DFT results

1. Ca2SnS4 (101) surface (Pbam): r²SCAN+rVV10 surface energy 0.68 J/m2
2. rhombohedral cesium germanium tribromide (10-14) surface: r²SCAN+rVV10 surface energy 0.19 J/m2
3. Sr3YFe4Sn12 (110) surface (Pm-3n): r²SCAN surface energy 0.64 J/m2
4. Na2CdTe2 (211) surface (Ibam): r²SCAN+rVV10 surface energy 0.37 J/m2